DFT results

α-cristobalite SiO2(101) at a single-silanol coverage of 4.9 groups/nm², etch step (*O)3TiF + HF(g) + H2O(g) → (*O)2TiF2···*OH + H2O(g) (HF adding across the Ti-O back bond, with H2O as the proton's relay; Ti in place of the reacting Si atom), A_cell = 1.63 nm² by r2SCAN+rVV10 (remark: not checked against measurements; a better way to the gas may need less) -> desorption energy of the gaseous product 0.85 eV